Simulation summary

According to r2SCAN molecular dynamics, the recoil ejection of H from the surface of H/Si(111) (initially one H atop each surface Si) with 3.5 × 10¹⁴ cm⁻² of added HCl (H atom 0.20 Å below the topmost atom, with 1 H-Si bond to the surface, 4.468 eV recoil along the outward surface normal, 1.15 nm² cell, 0 K, single trajectory) has a gain in potential energy (at 1.88 fs) of 0.64 eV, a gain in potential energy (at 4.04 fs) of 1.88 eV, a gain in potential energy (at 6.77 fs) of 2.93 eV, a gain in potential energy (at 10.32 fs) of 3.44 eV and a gain in potential energy (at 16.21 fs) of 3.77 eV.